Computed values

r2SCAN run on Nb3W2Mo3 (Immm), (001) in-plane biaxial strain of +1% finished: cell length a = 3.234 Å, unit-cell parameter b = 4.561 Å, c lattice constant = 18.07 Å, ρ = 11.64 g/cm^3, average nearest-neighbour interatomic distance = 2.738 Å, shortest Nb nearest-neighbour distance = 2.774 Å
r2SCAN run on Y6PdIn2 (P-62m) finished: cell length a = 8.766 Å, c lattice constant = 3.831 Å, ρ = 5.663 g/cm^3, average nearest-neighbour interatomic distance = 3.116 Å, shortest Pd nearest-neighbour distance = 2.889 Å, longest Pd–neighbour distance in the first coordination sphere = 2.889 Å
r2SCAN+D3(BJ) run on TaSn3SSe7 (P3m1), (0001) in-plane biaxial strain of +1% finished: cell length a = 3.761 Å, c lattice constant = 24.60 Å, ρ = 6.182 g/cm^3, average nearest-neighbour interatomic distance = 2.667 Å, shortest Se nearest-neighbour distance = 2.644 Å, longest Se–neighbour distance in the first coordination sphere = 2.695 Å
r2SCAN+D3(BJ) run on elemental fluorine (I4/m) finished: cell length a = 8.849 Å, c lattice constant = 2.949 Å, ρ = 2.186 g/cm^3, average nearest-neighbour interatomic distance = 1.415 Å, shortest F nearest-neighbour distance = 1.415 Å, longest F–neighbour distance in the first coordination sphere = 1.415 Å [experimental value: F2 (solid): density = 1.9 g/cm³]
HSE06+D3 run on C4H5BrClN3 (P-1), +3% biaxial strain in the (001) plane finished: cell length a = 6.043 Å, unit-cell parameter b = 7.536 Å, c lattice constant = 8.229 Å, ρ = 1.982 g/cm^3, average nearest-neighbour interatomic distance = 1.236 Å, shortest Br nearest-neighbour distance = 1.869 Å
r2SCAN run on Ta2W2Ru (I4/mmm) finished: cell length a = 3.184 Å, c lattice constant = 16.00 Å, ρ = 17.02 g/cm^3, average nearest-neighbour interatomic distance = 2.742 Å
r2SCAN run on Mg2Hg6S5Se3 (P3m1) finished: cell length a = 4.225 Å, c lattice constant = 27.45 Å, ρ = 6.454 g/cm^3, average nearest-neighbour interatomic distance = 2.551 Å, shortest Se nearest-neighbour distance = 2.564 Å, longest Se–neighbour distance in the first coordination sphere = 2.678 Å
r2SCAN run on Si7Ge2Sn5 (R3m) finished: cell length a = 4.160 Å, c lattice constant = 71.34 Å, ρ = 4.359 g/cm^3, average nearest-neighbour interatomic distance = 2.477 Å, shortest Sn nearest-neighbour distance = 2.566 Å, longest Sn–neighbour distance in the first coordination sphere = 2.826 Å